Computed values

formula; space group; system; functional; result
MAX-phase GaNTi₂; -; lattice fixed to that of Ti₂AlN; DFT (r2SCAN); "mean distance to the nearest neighbour 2.265 Å; mean distance from the Ga site to its 12 nearest neighbours 2.896 Å"
Au2Ge2BiSb; Pm; +1% uniaxial strain along [001], other dimensions held; DFT (r2SCAN); "mean distance to the nearest neighbour 2.700 Å; shortest distance from Ge to its first shell of neighbours 2.612 Å; longest distance from Ge to its first shell of neighbours 2.662 Å"